Simulation summary

With PBEsol on HSE06 geometries, we obtain for a N self-interstitial (N_i) in zinc-blende boron nitride (charge +1, spin 1, about D2d symmetry, nucleus: B with 4 N at 1.56 to 1.59 Å, 3.85 Å from the atom with the most spin, mean of 4 alike) an isotropic ¹¹B hyperfine coupling constant of -0.27 MHz, an axial part b of the boron-11 hyperfine tensor (where A∥ = a + 2b) of 0.32 MHz, a CQ(¹¹B) of 0.34 MHz and a Voronoi atomic spin population ρ of 0.000 electrons.